DFT results

Formula  Space group  System  Theory  Result
beta-strontium bromide  Fm-3m  temperature: 300  r²SCAN+rVV10  fractional four-phonon contribution to the inverse lifetime of heat-carrying phonons at 300 K from Boltzmann transport theory at the r2SCAN level 10 %; thermal-conductivity-weighted median phonon mean free path at 300 K from r2SCAN BTE calculations 8.3 nm
monoclinic MgB8O6  C2/m  temperature: 300  r2SCAN  fractional four-phonon contribution to the inverse lifetime of heat-carrying phonons at 300 K from Boltzmann transport theory at the r2SCAN level 8 %; thermal-conductivity-weighted median phonon mean free path at 300 K from r2SCAN BTE calculations 50.3 nm
CsLa2CuSe4  Cmcm  -  r²SCAN+rVV10  fractional four-phonon contribution to the inverse lifetime of heat-carrying phonons at 300 K from Boltzmann transport theory at the r2SCAN level 11 %; lattice thermal conductivity along the most conductive direction at 300 K (BTE, r2SCAN) 2.58 W/(m·K)
rhombohedral MoIn6O12  R-3  temperature: 300  r2SCAN  fractional four-phonon contribution to the inverse lifetime of heat-carrying phonons at 300 K from Boltzmann transport theory at the r2SCAN level 9 %; thermal-conductivity-weighted median phonon mean free path at 300 K from r2SCAN BTE calculations 11.8 nm